Simulation summary

HISS gives N on C's site near the interface of SiO2 on the polar faces of 4H-SiC (3.9 Å into the 4H-SiC from interface 1, the Si face, (0001), of 4H-SiC against SiO2, at a site bonded to 4 Si) (remark: one site in one model; shallow levels aren't counted) a stable charge state q at E_F = E_V (4H-SiC) of 1 e and a most stable charge state when E_F lies at the CBM of 4H-SiC of -1 e.